Simulation summary

Mg3Zn2O5 (C2/m), +1.5% uniaxial strain along [001]; rigid-ion Morse (force field); energy relative to the unstrained cell: 1.832 meV/atom; uniaxial stress, positive in tension: 4.214 GPa